formula	space group	case	method	result
Ti2Sn	P63/mmc, hexagonal	+3% biaxial strain in the (0001) plane	PBEsol	electronic DOS in a window of about ±0.2 eV centered on the Fermi energy 0.683 states/eV per atom; E(ε) − E(0) 29.27 meV atom⁻¹; average in-plane stress (tensile positive) 8.148 GPa
CsCl-type iron monosilicide	-	at 9 GPa	GW (G0W0@PBEsol)	electronic DOS in a window of about ±0.2 eV centered on the Fermi energy 0.071 states/eV per atom
BaY	P63/mmc	-	r²SCAN	electronic DOS in a window of about ±0.2 eV centered on the Fermi energy 1.630 states/eV per atom; direction-averaged ω_p 2.872 eV; bare in-plane plasma frequency ω_p,ab 2.994 eV; Drude plasma energy ħω_p along the c axis 2.611 eV; direction-averaged resistivity scaling figure of merit (ρ_0λ) 17.88 10⁻¹⁶ Ω m²; in-plane ρ_0 × λ (⊥ c) 16.74 10⁻¹⁶ Ω m²
ScPt5Si	P4/mmm, tetragonal	-	rev-vdW-DF2	electronic DOS in a window of about ±0.2 eV centered on the Fermi energy 0.364 states/eV per atom
SnAuAgIn	I-4m2, tetragonal	-	HSE06	electronic DOS in a window of about ±0.2 eV centered on the Fermi energy 0.313 states/eV per atom; C11 95.90 GPa; C12 69.39 GPa; C13 55.33 GPa; C33 93.36 GPa; C44 -9.68 GPa
Y2LaInO	P4/mmm	on the lattice of Y2ScInO	r²SCAN	electronic DOS in a window of about ±0.2 eV centered on the Fermi energy 0.480 states/eV per atom; direction-averaged ω_p 4.109 eV; bare in-plane plasma frequency ω_p,ab 4.320 eV; Drude plasma energy ħω_p along the c axis 3.652 eV; direction-averaged resistivity scaling figure of merit (ρ_0λ) 16.11 10⁻¹⁶ Ω m²; in-plane ρ_0 × λ (⊥ c) 14.65 10⁻¹⁶ Ω m²
VTi2SiC4	P3m1, trigonal	-	r2SCAN+SOC	electronic DOS in a window of about ±0.2 eV centered on the Fermi energy 0.408 states/eV per atom
Ba2RuRhSn2	P-4m2, tetragonal	-	PBEsol	electronic DOS in a window of about ±0.2 eV centered on the Fermi energy 0.697 states/eV per atom; Hill shear modulus 21.45 GPa; VRH-averaged elastic modulus E 54.27 GPa; C11 100.2 GPa; C12 41.01 GPa; C13 19.41 GPa
Mg2Co3In	Cmmm, orthorhombic	on the lattice of Mg2Rh3In	r²SCAN	electronic DOS in a window of about ±0.2 eV centered on the Fermi energy 0.563 states/eV per atom; spin polarisation in the vicinity of the Fermi level -52.95 %; largest single-site spin moment (m_max) 1.877 Bohr magnetons
CaMnRhP2	I-4m2, tetragonal	+1% uniaxial strain along [100]	mBEEF	electronic DOS in a window of about ±0.2 eV centered on the Fermi energy 0.353 states/eV per atom; E(ε) − E(0) 0.904 meV atom⁻¹; stress along the uniaxial loading direction (positive for tension) 2.423 GPa
TiRhCuGa	F-43m, cubic	-	r²SCAN	electronic DOS in a window of about ±0.2 eV centered on the Fermi energy 0.752 states/eV per atom; average Fermi velocity 3.051 10⁵ m/s
SnSbTe3	P21/m, monoclinic	-	HSE06	electronic DOS in a window of about ±0.2 eV centered on the Fermi energy 0.427 states/eV per atom
VPd2	Immm, orthorhombic	-	LDA	electronic DOS in a window of about ±0.2 eV centered on the Fermi energy 0.849 states/eV per atom; average Fermi velocity 3.919 10⁵ m/s
NbAgCu4	F-43m, cubic	-	LDA	electronic DOS in a window of about ±0.2 eV centered on the Fermi energy 0.443 states/eV per atom
C15 LaNi2	Fd-3m	-	HSE06	electronic DOS in a window of about ±0.2 eV centered on the Fermi energy 0.389 states/eV per atom
GeNb3C3Sn	Pmm2, orthorhombic	-	HSE06	electronic DOS in a window of about ±0.2 eV centered on the Fermi energy 0.373 states/eV per atom
Ta4WCr	P4/mmm, tetragonal	-	LDA	electronic DOS in a window of about ±0.2 eV centered on the Fermi energy 1.012 states/eV per atom
LaV2Si2C	P4/mmm, tetragonal	-	PBEsol	electronic DOS in a window of about ±0.2 eV centered on the Fermi energy 0.603 states/eV per atom; Hill shear modulus 115.3 GPa; VRH-averaged elastic modulus E 279.0 GPa; C11 345.3 GPa; C12 84.55 GPa; C13 81.67 GPa
BaMgGa3	I-4m2, tetragonal	-	HSE06	electronic DOS in a window of about ±0.2 eV centered on the Fermi energy 0.289 states/eV per atom; Hill shear modulus 35.39 GPa; VRH-averaged elastic modulus E 84.11 GPa; C11 79.75 GPa; C12 28.82 GPa; C13 26.66 GPa
NbPdPt	I4mm, tetragonal	-	SCAN+rVV10	electronic DOS in a window of about ±0.2 eV centered on the Fermi energy 0.436 states/eV per atom; average Fermi velocity 4.772 10⁵ m/s
L21 NbRu2Al	-	-	WC	electronic DOS in a window of about ±0.2 eV centered on the Fermi energy 0.081 states/eV per atom
CaZnAuAl	Cmc21, orthorhombic	-	PBEsol	electronic DOS in a window of about ±0.2 eV centered on the Fermi energy 0.407 states/eV per atom; Hill shear modulus 32.52 GPa; VRH-averaged elastic modulus E 85.03 GPa; Poisson's ratio (Hill) 0.307; longitudinal sound velocity v_l (polycrystalline) 4.060 km/s; transverse sound velocity v_t of the polycrystalline aggregate 2.142 km/s
MgLaPt2P2	P-3m1, trigonal	on the lattice of MgLaNi2P2	LDA	electronic DOS in a window of about ±0.2 eV centered on the Fermi energy 0.361 states/eV per atom
VCr3B2	Fmm2	-	HISS	electronic DOS in a window of about ±0.2 eV centered on the Fermi energy 0.326 states/eV per atom
CaRuPb2O6	R-3, rhombohedral	-	AM05+SOC	electronic DOS in a window of about ±0.2 eV centered on the Fermi energy 0.428 states/eV per atom; largest single-site spin moment (m_max) 0.883 Bohr magnetons; highest atom-resolved orbital moment m_L in absolute value 0.045 Bohr magnetons
TiIr5P	P4/mmm	on the lattice of TiPt5P	HSE06	electronic DOS in a window of about ±0.2 eV centered on the Fermi energy 0.333 states/eV per atom
TaRhNi4	F-43m, cubic	+0.75% biaxial strain in the (001) plane	LDA	electronic DOS in a window of about ±0.2 eV centered on the Fermi energy 1.168 states/eV per atom
VAs2 (vanadium diarsenide)	P6422, hexagonal	-	HSE06	electronic DOS in a window of about ±0.2 eV centered on the Fermi energy 0.440 states/eV per atom
PtAl4Si	P4/mmm, tetragonal	-	optB88-vdW	electronic DOS in a window of about ±0.2 eV centered on the Fermi energy 0.281 states/eV per atom
ZnLaPt2Al2	P-3m1, trigonal	-	r2SCAN+SOC	electronic DOS in a window of about ±0.2 eV centered on the Fermi energy 0.407 states/eV per atom
Li3AgTe	P63/m, hexagonal	-	SOGGA	electronic DOS in a window of about ±0.2 eV centered on the Fermi energy 0.292 states/eV per atom
CuAuSn	R-3m, rhombohedral	-	r²SCAN	electronic DOS in a window of about ±0.2 eV centered on the Fermi energy 0.339 states/eV per atom; direction-averaged ω_p 7.212 eV; bare in-plane plasma frequency ω_p,ab 7.638 eV; Drude plasma energy ħω_p along the c axis 6.274 eV; direction-averaged resistivity scaling figure of merit (ρ_0λ) 10.30 10⁻¹⁶ Ω m²; in-plane ρ_0 × λ (⊥ c) 9.505 10⁻¹⁶ Ω m²